crystal; system; functional; remark; result; lab value
ML h-BN/Rh(111) interface; -; r2SCAN+rVV10 with HSE06 band edges; -; "n-type Schottky barrier 3.157 eV; p-type Schottky barrier 2.464 eV"; -
AgMg(110) on an AlN(10−10) substrate; -; r2SCAN+rVV10; -; interface distance d_int 2.30 Å; -
WN(0001)/hexagonal CdS(0001)A stack; -; r2SCAN+rVV10; this method failed a lab check: work of separation; W_sep 2.56 J m⁻²; -
Bi3Zr/amorphous Al2O3; -; r²SCAN; "a learned potential made the glass; this method failed a lab check: effective work function on HfO₂"; eWF 4.170 eV; -
Bi3Ti/amorphous Al2O3; -; r2SCAN with HSE06 band edges; "a learned potential made the glass; doubtful"; p-type Schottky barrier 4.127 eV; -
F-43m GaSb(110) on I-42d CuGaTe2(110); -; r2SCAN+rVV10 with dielectric-dependent hybrid r2SCAN band edges; -; VBM of GaSb relative to CuGaTe2 0.32 eV; -
PtTe2/MoTe2 vdW heterojunction; -; r2SCAN+rVV10; -; "binding energy Eb 15.61 meV/Å^2; vertical distance between the layers 3.832 Å; interface dipole potential step 0.114 eV"; -
Os(0001) on a MgTiO3(10−14) substrate; -; r2SCAN+rVV10; -; interface distance d_int 1.85 Å; -
YScO3(001)/BiOI(001) heterointerface; -; r2SCAN+rVV10 with HSE06 band edges; -; VBM of YScO3 relative to BiOI 0.72 eV; -
magnesium impurity on the gallium site at the ErAs(001)-on-GaAs(001) interface, arsenic-terminated; 0.78×10¹⁴ cm⁻²; r²SCAN; "the Fermi level reaches a band edge; an idealized interface; this method failed its lab check on Si and Ge"; electron barrier change due to interface doping, ΦBn(doped) − ΦBn(clean) 0.01 eV; -
As2Te3(201)/tetragonal HfO2(001) heterointerface; -; r2SCAN+rVV10 with HSE06 band edges; -; "VBM of As2Te3 relative to HfO2 3.61 eV; CBM of As2Te3 relative to HfO2 -2.03 eV"; -
Pd/InP(100) stack; -; r2SCAN with HSE06 band edges; "this method failed a lab check: a barrier's change between two contacts on one III–V crystal; this method failed a lab check: a barrier's change between two nitrides or other such compounds on Si or Ge"; "n-type Schottky barrier 0.34 eV; p-type Schottky barrier 1.00 eV"; Pd on InP: Schottky barrier for electrons = 0.41 eV (300 K, n-type, highest reported value), Schottky barrier for holes = 0.82 eV ((100) face, 300 K, p-type, chemically etched surface, I-V)
P63/mmc Be(0001) on P-3m1 Ge2Sb2Te5(0001); -; r2SCAN+rVV10; -; "d_min (film–substrate) 2.64 Å; interfacial dipole energy 0.92 eV"; -
I-42d ZnGeAs2(100) on P-4m2 AlInAs2(001) [zincblende (100)], fit 3; -; HSE; not checked against measurements; "VBM of ZnGeAs2 relative to AlInAs2 0.29 eV; CBM of ZnGeAs2 relative to AlInAs2 -0.08 eV"; -
BaO(100)/BP(100) heterointerface; -; r2SCAN+rVV10 with HSE06 band edges; -; "VBM of BaO relative to BP -2.28 eV; CBM of BaO relative to BP -1.00 eV"; -
InAs0.4375P0.5625/In0.8125Al0.1875P interface on a (110) InP substrate; -; HSE06 with spin–orbit coupling; -; "CBM of In0.8125Al0.1875P relative to InAs0.4375P0.5625 0.332 eV; VBM of InAs0.4375P0.5625 relative to In0.8125Al0.1875P 0.362 eV; theoretical band gap of InAs0.4375P0.5625 0.919 eV; theoretical band gap of In0.8125Al0.1875P 1.614 eV"; -
InAs0.4375P0.5625/InAs interface on a (001) InAs substrate; -; HSE06 with spin–orbit coupling; -; "CBM of InAs relative to InAs0.4375P0.5625 -0.254 eV; VBM of InAs0.4375P0.5625 relative to InAs -0.133 eV; theoretical band gap of InAs0.4375P0.5625 0.687 eV; theoretical band gap of InAs 0.300 eV"; -
Rh3Te2/Si(111) stack; -; r²SCAN; -; interfacial energy γ -1.13 J m⁻²; -
Mo0.75W0.25S2/HfSe2 vdW heterojunction; -; HSE06 with r2SCAN's spin-orbit shift; -; "theoretical band gap of HfSe2 1.132 eV; theoretical band gap of Mo0.75W0.25S2 2.064 eV"; -
PtP2(100) covered by NbAs(001); -; r2SCAN+rVV10 with HSE06 band edges; this method failed a lab check: a barrier's change between two metals on one substrate; "n-type Schottky barrier 1.09 eV; p-type Schottky barrier 0.67 eV"; -
ML WSi2N4/Ti3C2Cl2 interface; -; r2SCAN+rVV10 with HSE06 band edges; this method failed a lab check: a barrier's change between two contacts, against spectra; "n-type Schottky barrier 1.876 eV; p-type Schottky barrier 0.818 eV"; -
Si(111)/Er3Si5(0001) heterointerface with S atoms occupying Si sites; 1.3×10¹⁴ cm⁻²; r²SCAN; "a lone dopant may differ; an idealized interface; this method failed its lab check"; dopant energy on the Si sublattice deep inside Er3Si5, relative to the primary interface site -0.69 eV; -
Al3Sc(111) on BaO-ended BaZrO3(001) (cubic perovskite structure); -; r2SCAN+rVV10 with HSE06 band edges; -; n-type Schottky barrier 0.80 eV; -
Ti3AlC2 on AlGaSb2(001); -; r2SCAN with HSE06 band edges; this method failed its lab check; "n-type Schottky barrier 0.54 eV; p-type Schottky barrier 0.31 eV"; -
AgInS2(110)/AlInAs2(112) [zincblende (110)] stack, fit 2; -; r2SCAN+rVV10; -; "W_sep 1.38 J m⁻²; closest approach of atoms across the junction 2.28 Å; dipole at the interface 0.21 eV"; -
Fm-3m TaC(100) on R-3m B6P(10-11); -; r2SCAN+rVV10 with HSE06 band edges; this method failed a lab check: a barrier's change between two metals on one substrate; "n-type Schottky barrier 1.49 eV; p-type Schottky barrier 1.71 eV"; -
amorphous Ba2Ga2O5/GaN stack; -; dielectric-dependent PBE0; a learned potential made the glass; theoretical insulator band gap 5.118 eV; -
Ga3Al/amorphous HfO2; -; r²SCAN; a learned potential made the glass; "separated-electrode WF 4.171 eV; work per unit area to separate the interface without relaxation 1.572 J m⁻²"; -
tetragonal ZrO2(100)/CaGeN2(100) stack; -; r2SCAN+rVV10; -; "W_sep 2.13 J m⁻²; d_min (film–substrate) 2.12 Å; interfacial dipole energy -0.55 eV"; -
cubic CdS(100)/AcOCl(001) stack; -; r2SCAN+rVV10; -; "W_sep 0.62 J m⁻²; d_min (film–substrate) 2.83 Å; interfacial dipole energy -0.19 eV"; -
CuInO2(01-12) covered by Ta(110); -; r2SCAN+rVV10 with HSE06 band edges; this method failed a lab check: a barrier's change between two metals on one substrate; "n-type Schottky barrier 0.15 eV; p-type Schottky barrier 1.53 eV"; -
AuCu on 3C-SiC(001); -; r2SCAN with HSE06 band edges; this method failed its lab check; "n-type Schottky barrier 0.13 eV; p-type Schottky barrier 2.09 eV"; -